Computed values

Compound & System & Method & Remark & A_iso(69Ga) of the atom with the highest spin population, q = +2 [MHz] \\
\hline
N vacancy near the interface of SiO2 on polar GaN surfaces & in GaN, 1.3 Å from interface 1 (GaN (0001), Ga face, against SiO2), 4 Ga neighbours & hybrid DFT (HSE06) & one site in one model; the defect moves or rebonds away from this site; this method missed its lab check & 4463.6 \\
V_N near the interface of coherently strained Al0.25Ga0.75N on GaN(0001) & 1.0 Å deep in Al0.25Ga0.75N, from interface 1 (Ga-polar (0001) GaN against Al0.25Ga0.75N), 4-fold Ga coordinated & hybrid DFT (HSE06) & one site in one model; this method missed its lab check & 64.5 \\
V_O + H near the interface of a-HfO2 on a-InGa3Zn2O8 & 0.7 Å from interface 1 on the amorphous InGa3Zn2O8 side & hybrid DFT (HSE06) & one site in one model; the passivant doesn't stay bonded at the defect; this method missed its lab check & 1009.3 \\